Computed values

BiSb3Te6 (R-3m)
functional: HSE06 + SOC
electron band mass: 0.14 mₑ

intermetallic TmZn3 (Pnma)
functional: DFT (r2SCAN)
plasma frequency: 3.97 eV
square root of the mean-square Fermi velocity: 5.18 ×10⁵ m/s
resistivity–mean free path product (ρλ): 17.2 ×10⁻¹⁶ Ω m²
minimum plasma frequency: 3.30 eV
largest principal plasma frequency: 4.56 eV
resistivity–mean free path product along the best axis: 13.1 ×10⁻¹⁶ Ω m²